Computed values

Mn6ZnGeN2 (P4/mmm) by PBEsol+DMFT => largest lasting magnetic moment of any d shell in the paramagnetic regime 3.103 μB, largest instantaneous d-electron local moment 3.371 μB
CoNi3Mn4 (Im-3m) by PBEsol+DMFT => largest lasting magnetic moment of any d shell in the paramagnetic regime 3.579 μB, largest instantaneous d-electron local moment 3.724 μB
(001) Ti2Mo surface (I4/mmm), 4.7 Å film by PBEsol+DMFT => largest lasting magnetic moment of any d shell in the paramagnetic regime 0.165 μB, largest instantaneous d-electron local moment 1.748 μB, mass enhancement factor 1.175
(010) VInF3 surface (C2/m), 8.0 Å film by PBEsol+DMFT => largest lasting magnetic moment of any d shell in the paramagnetic regime 2.942 μB, largest instantaneous d-electron local moment 2.996 μB
NbWCo6 (Pmm2) by PBEsol+DMFT => largest lasting magnetic moment of any d shell in the paramagnetic regime 0.364 μB, largest instantaneous d-electron local moment 1.733 μB, mass enhancement factor 1.556
Cu2Sb-type MnAlGe (P4/nmm), Co substituting for Al, 25% Co by PBEsol+DMFT => largest lasting magnetic moment of any d shell in the paramagnetic regime 2.118 μB, largest instantaneous d-electron local moment 2.711 μB
α-Fe, Ta_{Fe}, 6.25% Ta by PBEsol+DMFT => largest lasting magnetic moment of any d shell in the paramagnetic regime 2.056 μB, largest instantaneous d-electron local moment 2.491 μB
Ru2RhCo4 (Cm) by PBEsol+DMFT => largest lasting magnetic moment of any d shell in the paramagnetic regime 0.772 μB, largest instantaneous d-electron local moment 1.646 μB, mass enhancement factor 1.871
Nb3S4 (P63/m), Ru substituting for Nb, 1 in 12 by PBEsol+DMFT => largest lasting magnetic moment of any d shell in the paramagnetic regime 0.138 μB, largest instantaneous d-electron local moment 1.658 μB
δ-Al3Ni2 (P-3m1), Zn_{Ni}, 1 in 12 by PBEsol+DMFT => largest lasting magnetic moment of any d shell in the paramagnetic regime 0.032 μB, largest instantaneous d-electron local moment 0.937 μB
Co7Ge2Si2 (P3m1), neutral Si vacancy (8-fold site), 33-atom cell by PBEsol+DMFT => largest lasting magnetic moment of any d shell in the paramagnetic regime 1.216 μB, largest instantaneous d-electron local moment 1.781 μB
La2Cu9Mn3P7 (P-6), As substituting for P (next to 3 Cu and 6 Mn), 1 in 14 by PBEsol+DMFT (remark: not the ground state) => largest lasting magnetic moment of any d shell in the paramagnetic regime 3.714 μB, largest instantaneous d-electron local moment 3.826 μB